Formula & Space group & System & Method & Surface energy per unit area [J/m2] \\
\hline
(012)-oriented dititanium nitride surface & Cmcm & - & GGA-PBEsol & 2.2 \\
Y3Pd12Bi & P4/mmm & (114) surface & r²SCAN & 1.4 \\
(100)-oriented perovskite potassium tantalum oxide surface & - & - & r²SCAN & 0.9 \\
(331)-oriented Ti₆Pd₇Al₁₆ surface & Fm-3m & - & r2SCAN+rVV10 & 1.9 \\